Q: What does HSE06 with r²SCAN's spin-orbit shift give for LaOI on SbI3?
A: The calculated energy gap of SbI3 is 2.42 eV and the calculated energy gap of LaOI is 4.50 eV.